DFT results

At the BLYP level, a sheet of Mn2FeO6 (remark: not the ground state) shows a net moment of 0.89 μB per atom.